Computed values

We ran HSE06 on r2SCAN+rVV10 geometries on a free-standing (110) film of 5 cation layers cut from polar orthorhombic (Pca21) HfO2 (polar axis c, bare) (remark: not checked against measurements) and found that its specific surface energy (mean of both faces) is 1.77 J/m2, its relative energy ΔE referenced to monoclinic P21/c bulk is 878.1 meV per cation, its bulk energy difference ΔE, parent phase minus monoclinic (P21/c) phase is 72.4 meV per cation and its magnitude of the vacuum-level offset between the two faces is 0.10 eV.

When an isolated slab with 5 metal-atom layers built from bulk P42/nmc ZrO₂ in the (110) orientation (indices based on a 3.6 × 3.6 × 5.2 Å unit cell, bare surfaces, symmetry preserved) is calculated with one-shot HSE06 on r2SCAN+rVV10 orbitals and geometries (remark: not checked against measurements; keeps its phase only while its symmetry is held), the specific surface energy (mean of both faces) is 1.87 J/m2 and the relative energy ΔE referenced to monoclinic P21/c bulk is 714.2 meV per cation.

We ran one-shot HSE06 on r2SCAN+rVV10 orbitals and geometries on an unsupported (100) nanosheet comprising 6 cationic layers of orthorhombic Pca21-Hf₀.₅Zr₀.₅O₂ (polar c axis, alternating Hf and Zr planes, under +3% biaxial strain, clean surfaces) (remark: not checked against measurements; it may have no barrier to the lower form; only metastable) and found that its specific surface energy (mean of both faces, relative to the equally strained crystal) is 1.62 J/m2 and its relative energy (unstrained monoclinic P21/c bulk taken as zero) is 610.6 meV per cation.